First-principles data

Calculations on one Y atom on freestanding single-layer graphene hosting a DV(555-777) defect (at the first-order saddle point of the penetration path) with r2SCAN+rVV10 (remark: an electronic state is unsure; the spin state depends on the k-mesh) yield a Hirshfeld magnetic moment of Y of 0.01 μ_B and a total spin magnetic moment of 0 μ_B.